DFT results

pristine MgO (100) facet, C atom (bonded to 3 H and N; one of 2 alike) of intact adsorbed SiMe3(NMe2), coverage 0.71 per nm² by HSE06 ΔSCF on r2SCAN+rVV10 geometries (remark: its lab check passed, but had no case like this) -> core-level C 1s binding energy (from the vacuum level of the adsorbate-free surface, calibrated to one measured line) 290.60 eV
a shorted capacitor of polar (Pca21) ZrO2 (111) between Ni(111) electrodes, 6 cation planes thick, fcc Ni strained to fit the film, abrupt single-domain model, polarization counted from cubic fluorite by PBEsol on r2SCAN+rVV10 geometries (remark: not checked against measurements) -> out-of-plane electric field in the film (negative if it opposes the polarization) 0.3 MV/cm
fluorinated monoclinic HfO2(-111), with 18.3 F per nm², ligand transfer F* + B(CH3)3 → CH3* + BF(CH3)2, which hands CH3 to a top Hf atom (originally bonded to 5 F and 3 O), 1.31 nm² cell by RPBE//r2SCAN+rVV10 (remark: not checked against measurements; the starting site has a lower form; the surface is metastable, as it has a lower form) -> adsorption energy before reaction (negative if bound) 0.29 eV, reaction energy (from the separated reactants to the separated products) 0.88 eV, reaction energy (from the separated reactants to the adsorbed products, before desorption) 1.64 eV, desorption energy of the gaseous product -0.77 eV
the gas-phase silylation AlCl3 + SiHCl3 → Al(SiCl3)Cl2 + HCl by PW6B95-D3(BJ)//ωB97X-D3(BJ) (remark: not checked against measurements) -> activation enthalpy at 298 K (from separated reactants, singlet path) 153.5 kJ/mol
CH3CO⁻ formation through loss of neutral OH in DEA to gaseous AcOH, parent molecule: acetic acid by ωB97M-V//ωB97X-D3(BJ) (remark: not checked against measurements) -> thermochemical threshold energy at 0 K 4.26 eV
gaseous SbMe, name: methylantimony by binary-encounter-Bethe (BEB) theory on Hartree-Fock orbitals with an ωB97M-V threshold (remark: not checked against measurements) -> total electron-impact ionization cross section at 8 eV 0.0210 Å², total electron-impact ionization cross section at 10 eV 0.835 Å², total electron-impact ionization cross section at 12 eV 1.83 Å², total electron-impact ionization cross section at 15 eV 3.08 Å², total electron-impact ionization cross section at 20 eV 5.02 Å², total electron-impact ionization cross section at 30 eV 7.26 Å²
Si(100)-(2×1), with one F on each dimer atom, etch step (*O)(*Si)(*SiF)SiF + HF(g) → (*O)(*Si)SiF2 + *SiHF (HF breaking the Si-Si dimer bond; O inserted in one of its back bonds), 1.18 nm² cell by r2SCAN+rVV10 (remark: this method missed its lab check on barriers) -> activation barrier (from the adsorbed state) 1.56 eV, transition-state energy (relative to the separated reactants) 1.16 eV, reverse barrier 3.20 eV
gas-phase dissociation InBr3(SMe2)⁻ → InBr2(SMe2) + Br⁻ by ωB97M-V//ωB97X-D3(BJ) (remark: not checked against measurements) -> dissociation energy at 0 K 1.78 eV
wurtzite AlN in P63mc, P on N's site, neutral by r2SCAN + T-matrix (remark: not checked against measurements) -> resonant phonon-scattering frequency 5.4 THz
amorphous oxide of In and Zn in the atomic ratio 1:3, O atom (bonded to 4 Zn at 1.96 to 2.14 Å), defect-free, quenched sample 3 by r2SCAN with semicore states (remark: such values missed their lab check; a learned potential made the glass; the sign means little, as η is near 1) -> quadrupole coupling C_Q of ¹⁷O -2.21 MHz
α-quartz SiO2 in P3221, As on Si's site next to C on Si's site, charge 0, spin 1/2, about C1 symmetry, nucleus: As with 4 O at 1.73 to 1.90 Å, part of the defect and with the most spin by DD-PBE0 on HSE06 geometries (remark: this charge is never the stable one) -> quadrupole coupling eQVzz/h of ⁷⁵As -101 MHz, net spin on the atom (in its Voronoi cell) 0.393 electrons
surface reaction N2(ad) → 2 N(ad) on Mo(110) with coadsorbed NH (7.1 nm⁻²), 1.12 nm² cell by optB88-vdW//rev-vdW-DF2 (remark: the same calculation in rev-vdW-DF2 missed its lab check on clean surfaces' barriers; the layer has a lower arrangement that the search missed; the layer rearranges into a higher form than its reference, and a lower one may exist; the search may have missed a lower arrangement of the layer) -> activation barrier from the adsorbed reactant 0.63 eV, reverse activation barrier from the separately adsorbed products 2.81 eV, energy of the transition state less that on the clean surface, both relative to the gas 0.62 eV
CoSi2(111) without adsorbates, its outer trilayer consisting of one Co plane between two Si planes, C atom (in C4H10AlO; bonded to 3 H and C; one of 2 alike) of reacted AlMe2(OiPr) (split into C4H10AlO (on Co and Si) and CH3 (on Si)), coverage 0.91 per nm² by r2SCAN ΔSCF on r2SCAN+rVV10 geometries (remark: its lab check passed, but had no case like this; other products may be lower; the hole is probably overscreened in this small cell) -> core-level C 1s binding energy (from the Fermi level, calibrated to one measured line) 285.16 eV
hydroxyl-terminated wurtzite ZnO(0001) with bridging OH at a surface density of 5.6 nm⁻², surface Zn atom (bonded to 3 O, and to N of the adsorbate; 1.6 Å below the adsorbate-free surface's top heavy atom) beside intact adsorbed aniline, coverage 0.92 per nm² by r2SCAN+rVV10 (remark: the slab has an unscreened polarization field; a bond of the surface opens) -> shortest bond length Zn-O 1.91 Å, longest bond length Zn-O 1.97 Å, bond length Zn-N (to the adsorbate) 2.17 Å
Si substituting for Ni at the Σ9 (221)[1-10] symmetric tilt grain boundary in CsCl-type NiAl, 1.35 solute atoms per nm² by PBEsol + Landauer transport (remark: the same calculation in r2SCAN missed its lab check on pure metals' clean boundaries; a lower structure may exist; may not be converged) -> specific resistance added to the clean boundary's -0.070 fΩ m², specific resistance 0.988 fΩ m², mean electron reflection probability 51.2 %, Landauer conductance per area 0.5187 ×10¹⁵ S/m²
O vacancy near the interface of nitrided SiO2 on Si(001), 1.1 Å into the Si from interface 1, total charge 0, reaction: Si-Si + H2 → Si-H + H-Si by hybrid DFT (HSE06) (remark: one path at one site in one model; not checked against measurements) -> forward barrier 1.88 eV, reverse barrier 1.72 eV, reaction energy (final less initial state) 0.16 eV